DFT results

Q: What does scalar-relativistic r2SCAN give for a pair of neutral Hf and Au atoms in vacuum (lowest unrestricted SCF solution located)?
A: The excess of α over β electrons at an interatomic distance of 1 Å is 3, the excess of α over β electrons at an interatomic distance of 1.1 Å is 3, the excess of α over β electrons at an interatomic distance of 1.2 Å is 3, the excess of α over β electrons at an interatomic distance of 1.3 Å is 3, the excess of α over β electrons at an interatomic distance of 1.4 Å is 3 and the excess of α over β electrons at an interatomic distance of 1.5 Å is 3.

Q: What does ωB97M-V//ωB97X-D3(BJ) give for gaseous CFI2 (name: fluorodiiodomethyl radical) (remark: not checked against measurements)?
A: The vertical IP is 8.18 eV, the EA_v is 1.14 eV, the adiabatic electron affinity is 2.47 eV and the VDE (anion) is 3.33 eV.

Task: estimate the B2GP-PLYP-D3(BJ)//ωB97X-D3(BJ) result for ion-pair production in the gas phase (e + CHFCl → CFCl⁺ + H⁻ + e) (remark: not checked against measurements).
Answer: thermodynamic threshold energy at 0 K 12.75 eV

Task: estimate the rev-vdW-DF2 result for the reaction AlCpI* → AlI* + (Cp)* on Al-terminated γ-TiAl(110) (remark: this method puts whole depositions too far uphill).
Answer: surface reaction energy ΔE, each adsorbate in its own cell 0.21 eV

Task: estimate the r2SCAN+rVV10 result for a Pca2_1 Hf₀.₅Zr₀.₅O₂ (001) slab in vacuum (6 cation layers) (polar axis along c, alternating Hf and Zr planes, 1 OH⁻ adsorbed on the positive surface and 1 H⁺ on the negative surface per 26 Å² cell) (remark: not checked against measurements).
Answer: average bond length in cation layer 1 from the positive polar surface 2.086 angstrom, average bond length in cation layer 2 from the positive polar surface 2.143 angstrom, average bond length in cation layer 3 from the positive polar surface 2.141 angstrom, average bond length in cation layer 4 from the positive polar surface 2.140 angstrom, average bond length in cation layer 5 from the positive polar surface 2.140 angstrom and average bond length in cation layer 6 from the positive polar surface 2.100 angstrom

Task: estimate the DFT-LDA result for wurtzite GaN with Sc on 41.7% of the cation sites (stress-free, one quasi-random Ga28Sc20N48 cell, uniform polarization reversal through the layered hexagonal structure) (remark: not checked against measurements).
Answer: barrier height for polarization switching 114.3 meV per formula unit and energy difference between the reversed and initial states at fixed dopant positions -1.6 meV per formula unit

Q: What does harmonic transition-state theory on rev-vdW-DF2 give for MoO₂Br₂* + SiH₃* → MoO₂Br* + SiH₃Br* on Mo(111) (remark: this method missed its lab check on barriers; only an estimate, as no saddle converged)?
A: The 200 °C forward rate constant per site at unit coverages, log10(k/s⁻¹) is -9.1, the 300 °C forward rate constant per site at unit coverages, log10(k/s⁻¹) is -5.0, the 400 °C forward rate constant per site at unit coverages, log10(k/s⁻¹) is -2.1 and the log₁₀(k_−1/s⁻¹), reverse step, per site with θ = 1 for each reacting adsorbate, T = 300 °C is 7.7.

Task: estimate the HSE06 on r2SCAN geometries result for an O atom (bonded to 2 Ga and 1 Zn; 3.00 Å from the defect) at an O vacancy (charge +2; the missing O was bonded to 1 In, 1 Ga and 1 Zn; nearest metals Zn at 2.1 Å, Ga at 2.7 Å, In at 2.9 Å, Zn at 3.4 Å and Ga at 3.5 Å) in a-In–Ga–Zn–O with cation ratio In:Ga:Zn = 1:2:1 (remark: such values missed their lab check; a learned potential made the glass; includes a lasting rearrangement of the glass).
Answer: oxygen-17 quadrupolar coupling C_Q -3.97 MHz

Task: estimate the HSE06 (partly with r2SCAN force constants) + T-matrix and Boltzmann transport result for a B interstitial in Ge (q = +1, defect density 1×10²⁰ cm⁻³, without phonon-carrier scattering) (remark: the same calculation in r2SCAN missed its lab check on dopants that give free carriers; from a small supercell, whose images affect the defect strongly).
Answer: κ_lat(200 K) 69.1 W m-1 K-1, κ_lat(400 K) 35.1 W m-1 K-1 and κ_lat(600 K) 24.0 W m-1 K-1

Task: estimate the r2SCAN meta-GGA result for interstitial N in α-quartz SiO2 (P3221) (net spin 1 μB at charge 0 and 0 μB at charge -1) (remark: such values missed their lab check).
Answer: luminescence band width at 0 K for capture of a hole by the defect with charge -1 0.59 eV

Task: estimate the r2SCAN meta-GGA result for an O atom (bonded to 2 In and 2 Ga at 1.87 to 2.47 Å) in amorphous In-Ga-Zn oxide (In:Ga:Zn = 4:2:3) (defect-free, quenched sample 3) (remark: such values missed their lab check; a learned potential made the glass).
Answer: oxygen-17 quadrupolar coupling C_Q -2.70 MHz and EFG tensor asymmetry 0.82

Q: What does r2SCAN+rVV10 give for the reaction Si-H + CH3OH → Si-OCH3 + H2 of one molecule with one Si-H bond in amorphous Si₃₆N₂₂C₂₈H₅₄ (SiCN:H, [H] = 39 at.%) (one representative bond, length 1.49 Å, reacting Si center with 2 H and 2 C neighbors, departing H with 1 Si) (remark: this method missed its lab check on reaction energies; the glass is a bond-switching model)?
A: The net reaction energy (zero at infinitely separated molecule and glass, byproduct evolved as free gas, exothermic negative) is -1.00 eV.